formula	symmetry	theory	remark	result
Cd2Zn2S3Se	P3m1	PBEsol	-	mean electron mass 0.12 electron masses
PbCdTe2	R-3m	rSCAN	doubtful: it includes the strain energy of another functional's geometry	energy of formation -0.44 eV per atom
GeHfO4	P-6m2	PBEsol	-	mean electron mass 0.78 electron masses
trigonal Ga4TeSeS2	P3m1, No. 156	PBE+D3(BJ)	-	lattice constant a 3.776 Å; lattice constant c 15.83 Å; density 4.671 g/cm³; mean distance to the nearest neighbour 2.450 Å; shortest distance from Te to its first shell of neighbours 2.603 Å; longest distance from Te to its first shell of neighbours 2.603 Å